We ran DFT-r2SCAN on the (001) surface of Ni3Si4 [C2/m] (4.5 Å film) and found that its mean nearest-neighbor separation is 2.261 angstrom, its height difference between the highest and lowest nuclei in the film is 2.796 angstrom and its shortest interatomic contact is 2.243 angstrom. When a (010)-oriented GaK surface [Pnma] (d_slab = 8.9 Å) is calculated with DFT-PBEsol, the mean nearest-neighbor separation is 2.920 angstrom, the height difference between the highest and lowest nuclei in the film is 6.921 angstrom and the shortest interatomic contact is 2.370 angstrom. We ran DFT-PBEsol on a thin (110)-oriented layer of NiCo4 (~8 Å thick ({210} of the parent cubic lattice), outermost Co replaced by Fe) and found that its mean nearest-neighbor separation is 2.376 angstrom, its thickness d from the bottommost to the topmost atom is 6.794 angstrom and its substituent–host NN distance in the slab is 2.344 angstrom. When the (10-10) surface of Fe5Sn [P-3m1] (14.2 Å film) is calculated with DFT-r2SCAN, the mean nearest-neighbor separation is 2.449 angstrom, the height difference between the highest and lowest nuclei in the film is 12.97 angstrom and the shortest interatomic contact is 2.307 angstrom. When the (100) surface of SrPdZnSn2 [P4/nmm] (6.8 Å film) is calculated with DFT-r2SCAN, the mean nearest-neighbor separation is 2.817 angstrom, the height difference between the highest and lowest nuclei in the film is 4.888 angstrom and the shortest interatomic contact is 2.647 angstrom. We ran DFT-r2SCAN on a (001)-oriented Ta3Li2N5 surface [C2/m] (d_slab = 9.6 Å) and found that its mean nearest-neighbor separation is 2.034 angstrom, its height difference between the highest and lowest nuclei in the film is 8.797 angstrom and its shortest interatomic contact is 1.881 angstrom. When the (001) surface of BaHfS3 [Pnma] (10.4 Å film) is calculated with DFT-PBEsol, the mean nearest-neighbor separation is 2.577 angstrom, the height difference between the highest and lowest nuclei in the film is 9.628 angstrom and the shortest interatomic contact is 2.337 angstrom. When the (11-20) surface of PtNi3Cu2Al4 [P3m1] (4.0 Å film) is calculated with DFT-r2SCAN, the mean nearest-neighbor separation is 2.382 angstrom, the height difference between the highest and lowest nuclei in the film is 2.283 angstrom and the shortest interatomic contact is 2.335 angstrom. We ran DFT-r2SCAN on a (110)-oriented SnTi2Ca2O8 surface [C2/m] (d_slab = 15.8 Å) and found that its mean nearest-neighbor separation is 1.973 angstrom, its height difference between the highest and lowest nuclei in the film is 14.58 angstrom and its shortest interatomic contact is 1.716 angstrom. We ran DFT-r2SCAN on the (10-10) surface of Rh3Sn [P63/mmc] (4.8 Å film) and found that its mean nearest-neighbor separation is 2.626 angstrom, its height difference between the highest and lowest nuclei in the film is 3.197 angstrom and its shortest interatomic contact is 2.588 angstrom. When a (11-20)-oriented NiCoFe2 surface [R3m] (d_slab = 3.7 Å) is calculated with DFT-r2SCAN, the mean nearest-neighbor separation is 2.357 angstrom, the height difference between the highest and lowest nuclei in the film is 2.437 angstrom and the shortest interatomic contact is 2.207 angstrom. We ran r²SCAN+D3(BJ) on a sheet of SbSe2 [P-3m1] (5 layers) and found that its mean nearest-neighbor separation is 2.771 angstrom, its thickness d from the bottommost to the topmost atom is 28.18 angstrom and its average spacing between adjacent layers is 6.216 angstrom. When a (11-20)-oriented O3-sodium titanium disulfide surface (d_slab = 3.5 Å) is calculated with DFT-r2SCAN, the mean nearest-neighbor separation is 2.466 angstrom, the height difference between the highest and lowest nuclei in the film is 2.212 angstrom and the shortest interatomic contact is 2.332 angstrom. We ran DFT-r2SCAN on a (100)-oriented InRh3 surface [I4/mmm] (d_slab = 5.9 Å) and found that its mean nearest-neighbor separation is 2.691 angstrom, its height difference between the highest and lowest nuclei in the film is 4.413 angstrom and its shortest interatomic contact is 2.664 angstrom. When a (010)-oriented Co7Rh3 surface [Amm2] (d_slab = 12.8 Å) is calculated with DFT-r2SCAN, the mean nearest-neighbor separation is 2.462 angstrom, the height difference between the highest and lowest nuclei in the film is 11.71 angstrom and the shortest interatomic contact is 2.365 angstrom. When a thin (001)-oriented layer of PtY2Si (roughly 7 angstroms thick, using the ordered phase's crystallographic axes, outermost yttrium atoms replaced by scandium) is calculated with DFT-PBEsol, the mean nearest-neighbor separation is 2.708 angstrom, the thickness d from the bottommost to the topmost atom is 5.404 angstrom and the substituent–host NN distance in the slab is 2.622 angstrom. When the (100) surface of RbBi2Br7 [P-1] (14.7 Å film) is calculated with DFT-PBEsol, the mean nearest-neighbor separation is 2.803 angstrom, the height difference between the highest and lowest nuclei in the film is 14.09 angstrom and the shortest interatomic contact is 2.646 angstrom. We ran DFT-r2SCAN on a (11-20)-oriented Mo4W3Nb2 surface [P-3m1] (d_slab = 8.9 Å) and found that its mean nearest-neighbor separation is 2.665 angstrom, its height difference between the highest and lowest nuclei in the film is 6.780 angstrom and its shortest interatomic contact is 2.624 angstrom. When a thin (110)-oriented layer of RuBa2NaO6 (≈12 Å thick, O → C substitution at the outermost O sites) is calculated with DFT-PBEsol, the mean nearest-neighbor separation is 2.010 angstrom, the thickness d from the bottommost to the topmost atom is 12.42 angstrom and the substituent–host NN distance in the slab is 2.114 angstrom. We ran DFT-r2SCAN on a (010)-oriented Mo3W2Ta3 surface [Immm] (d_slab = 6.7 Å) and found that its mean nearest-neighbor separation is 2.708 angstrom, its height difference between the highest and lowest nuclei in the film is 4.455 angstrom and its shortest interatomic contact is 2.664 angstrom. When a (11-20)-oriented barium fluorosilicate surface [R-3m] (d_slab = 3.6 Å) is calculated with DFT-HSE06, the mean nearest-neighbor separation is 1.819 angstrom, the height difference between the highest and lowest nuclei in the film is 2.350 angstrom and the shortest interatomic contact is 1.683 angstrom. We ran DFT-r2SCAN on a (10-11)-oriented Ru7Ta6 surface [R-3m] (d_slab = 13.1 Å) and found that its mean nearest-neighbor separation is 2.583 angstrom, its height difference between the highest and lowest nuclei in the film is 12.63 angstrom and its shortest interatomic contact is 2.456 angstrom. We ran DFT-r2SCAN on a (100)-oriented Ru5Ta2As surface [Pbam] (d_slab = 13.5 Å) and found that its mean nearest-neighbor separation is 2.570 angstrom, its height difference between the highest and lowest nuclei in the film is 12.36 angstrom and its shortest interatomic contact is 2.486 angstrom. When a (10-10)-oriented Pt3SrSi2 surface [P63/mmc] (d_slab = 7.2 Å) is calculated with DFT-r2SCAN, the mean nearest-neighbor separation is 2.488 angstrom, the height difference between the highest and lowest nuclei in the film is 5.803 angstrom and the shortest interatomic contact is 2.268 angstrom.